| Compound | System | Functional | Remark | ZPE contribution to the adsorption energy of the precursor state before reaction [eV] |
|---|---|---|---|---|
| α-cristobalite SiO2(101) with 4.9 single silanols per nm² | reaction O-Sn(NMe2)3* + OH → O-Sn(NMe2)2(OH)* + NMe2 (ligand's substitution by a radical; following O-H* + Sn(NMe2)4 → O-Sn(NMe2)3* + HNMe2; the grafted Sn is bonded to one O of the surface), 1.63 nm² cell | r²SCAN+rVV10 | an electron probably moves on adsorption; the surface has already gained unpaired spins | 0.10 |